| Crystal | Symmetry | Case | Functional | Density of states within about 0.4 eV of the Fermi level [states/eV per atom] |
|---|---|---|---|---|
| L12 Pt3In | #221 | arsenic incorporated on the indium sublattice, 1 in 8 | DFT (PBEsol) | 0.621 |
| Hf2Mn3Ga | R-3m | Sc substituting for Hf, 1 in 8 | SOGGA | 1.064 |